## bare Cu(111) slab, RuO4 adsorbed, 0.88 nm² surface unit cell
transition-state theory on optB88-vdW//r2SCAN+rVV10 results
remark: not checked against measurements
Arrhenius activation energy for molecular desorption (250 °C): 2.63 eV
log10(k_des/s⁻¹) for molecular desorption at 150 °C: -14.5
log10(k_des/s⁻¹) for molecular desorption at 250 °C: -8.4
log10(k_des/s⁻¹) for molecular desorption at 350 °C: -4.4
log10(k_des/s⁻¹) for molecular desorption at 450 °C: -1.5

## gas-phase dissociation YEtCl2 → YCl2 + C2H5
B2GP-PLYP-D3(BJ)//ωB97X-D3(BJ) results
remark: not checked against measurements
bond dissociation energy at 0 K: 2.71 eV

## a C vacancy near the interface of SiO2 on 4H-SiC(11-20), 6.8 Å into the 4H-SiC from interface 2, at a site bonded to 4 Si
HSE06 results
remark: one site in one model
M_tot (spin) for charge state -1: 1 μB
smallest Si-Si interatomic distance across the vacant site (charge state -1): 2.53 Å
largest local magnetic moment by Hirshfeld analysis, on Si, charge state -1: 0.21 μB

## gas-phase protolysis Ni(CH2CHCH2)Cp + HI → NiCpI + CH3CHCH2
CCSD(T)//ωB97X-D3(BJ) results
remark: the same calculation in ωB97M-V missed its lab check on transition metals' reaction enthalpies; a large T1 diagnostic
Δ_rH(298 K): -41.5 kJ/mol

## F⁻ attack on a SiH₂(OH)-GeH₃ cluster representing SiGe with Si–Ge bond rupture in aqueous medium, 1 M etchant, 3 more waters treated explicitly, associative channel
PBE0-D3(BJ)/SMD//B3LYP-D4 results
remark: this method missed its lab check; rough, as its top isn't a saddle; ωB97M-V's barriers for Ge and SiGe are far above those from measured etch rates
ΔG‡(25 °C, largest rise from reactants or any earlier minimum): 47.6 kJ/mol
log₁₀(k_TST/s⁻¹) per bond (25 °C, [etchant] = 1 M): 4.5

## gas-phase protolysis MoH2Cp2 + HCl → MoHCp2Cl + H2
r2SCAN-D4//ωB97X-D3(BJ) results
remark: the same calculation in ωB97M-V missed its lab check on activation energies
enthalpic barrier at 298 K from infinitely separated reactants along the singlet reaction path: 95.0 kJ/mol

## Pca21-phase ZrO₂ doped with 12.5% Gd and 6.25% Si (cation-site basis) and containing 3.12% compensating O vacancies (O-site basis), zero stress, single Zr₂₆Gd₄Si₂O₆₂ SQS, single domain, axis 1 ∥ long axis, axis 3 ∥ P (fluorite reference)
HSE06 results
remark: not checked against measurements; the polar phase is strongly distorted
elastic modulus C11: 277 GPa
elastic modulus C22: 352 GPa
elastic modulus C33: 337 GPa
elastic modulus C23: 110 GPa
elastic modulus C13: 85 GPa
elastic modulus C12: 106 GPa

## a-In–Ga–Zn–O with cation ratio In:Ga:Zn = 1:4:1, In atom (neighbours O at 2.11, 2.20, 2.20, 2.23, 2.24 and 2.33 Å; nearest metal Ga at 3.26 Å; 4.68 Å from the defect) at an O vacancy (charge +1; the missing O was bonded to 1 In, 2 Ga and 1 Zn; nearest metals In at 2.1 Å, Ga at 2.4 Å, Zn at 2.6 Å, Ga at 2.8 Å and Zn at 3.2 Å)
HSE06 on r2SCAN geometries results
remark: a learned potential made the glass; this form is never the stable one in HSE06
l = 0 component of the spin population in the atom's PAW augmentation sphere: 0.003 electrons
l = 1 projected spin population in the atom's PAW augmentation sphere: 0.000 electrons
local d spin magnetization in the PAW sphere: 0.000 electrons

## gas-phase reaction PF5 → PF4 + F
a collision-limit estimate on ωB97M(2)//PBE0-D3(BJ) results
remark: not checked against measurements
log10 k_∞ (s⁻¹), upper bound, 200 °C: -41.6
log10 k_∞ (s⁻¹), upper bound, 300 °C: -31.1
log10 k_∞ (s⁻¹), upper bound, 400 °C: -23.8

## InGaZnO4 (P2/m), vacancy of O next to a vacancy of Zn, Ga and Zn ordered in rows, charge 0, on the O site with 2 Ga at 1.88 to 2.15 Å and 2 Zn at 1.97 Å
r²SCAN results
remark: such values missed their lab check, which had only other elements
Ga 2p XPS binding energy shift from the pristine host (initial-state approximation, one atom 2.7 Å away from the defect center): 0.32 eV
Zn 2p XPS binding energy shift from the pristine host (initial-state approximation, one atom 2.7 Å away from the defect center): 1.05 eV
Ga 2p XPS binding energy shift from the pristine host (initial-state approximation, one atom 2.8 Å away from the defect center): 0.94 eV
Ga 2p XPS binding energy shift from the pristine host (initial-state approximation, one atom 3.4 Å away from the defect center): -0.37 eV
Zn 2p XPS binding energy shift from the pristine host (initial-state approximation, one atom 3.4 Å away from the defect center): -0.39 eV
Zn 2p XPS binding energy shift from the pristine host (initial-state approximation, one atom 4.1 Å away from the defect center): -0.30 eV

## the reaction CHCHCHCHCC* → CCHCHCHCC* + H* on Mo/N-terminated β-Mo2N(001)
harmonic transition-state theory on optB88-vdW//rev-vdW-DF2 results
remark: the same calculation in rev-vdW-DF2 missed its lab check on barriers
log10 of the forward rate constant in s⁻¹ at 200 °C: 8.3
log10 of the forward rate constant in s⁻¹ at 300 °C: 9.2
log10 of the forward rate constant in s⁻¹ at 400 °C: 9.9
log10 of the reverse rate coefficient in s⁻¹ per surface site at 300 °C, for unit coverages of the reacting species: 5.7

## gas-phase reaction AlH2(MeCp) → AlH + cyclo[C(CH3)CHCH2CHCH]
r2SCAN-D4//PBE0-D3(BJ) results
remark: not checked against measurements
Δ_rH(298 K): 230.2 kJ/mol

## H-covered Si(001)-2×1 with unrebonded SB steps, reaction SiH3(g) + H* → SiH4(g) (abstraction by a radical) at a surface Si atom at a step's edge, 4.73 nm² cell
transition-state theory on r2SCAN+rVV10 results
remark: this method missed its lab check on barriers; a barrierless path may exist
base-10 logarithm of the per-site rate (s⁻¹, per free site) of barrier crossing from the gas at 1 Torr and 400 °C: 4.5
base-10 logarithm of the per-site rate (s⁻¹, per free site) of barrier crossing from the gas at 1 Torr and 600 °C: 4.4
base-10 logarithm of the per-site rate (s⁻¹, per free site) of barrier crossing from the gas at 1 Torr and 800 °C: 4.3
base-10 logarithm of the per-site rate (s⁻¹, per free site) of barrier crossing from the gas at 1 Torr and 1000 °C: 4.3

## reaction Mo(N(CH3)2)4(g) + 2 Si2H6(g) → Mo(s) + 4 SiH3N(CH3)2(g)
CCSD(T) with measured sublimation enthalpies results
reaction enthalpy at 298 K: -3.82 eV

## the gas-phase dissociative electron attachment e⁻ + Rh(allyl)(CO)2 → Rh(allyl)(CO)⁻ + CO
PBE0-D3(BJ)//ωB97X-D3(BJ) results
remark: not checked against measurements
thermochemical threshold E_th(0 K): 1.13 eV

## adsorbate-free Ge(100) with p(2×2) dimer buckling, reaction SiH3Me → SiH2Me* + H* (SiH3Me = methylsilane), 1.28 nm² surface unit cell
r2SCAN+rVV10 results
d_TS(Si–Ge) of the bond formed in the reaction: 2.73 Å
d_TS(H–Ge) of the bond formed in the reaction: 1.66 Å
d_TS(Si–H) of the bond cleaved in the reaction: 1.80 Å
lower bound on the imaginary frequency of the transition state: 256 cm-1
zero-point vibrational energy (ZPVE) correction to the transition-state energy vs separated reactants: -0.04 eV